{"formula": "cubic samarium nitride", "sg": "#225", "case": "without spin polarization", "xc": "r2SCAN", "formation energy [eV/atom]": -1.75, "experiment": "SmN (rock salt, Fm-3m): formation enthalpy = -330 kJ/mol"}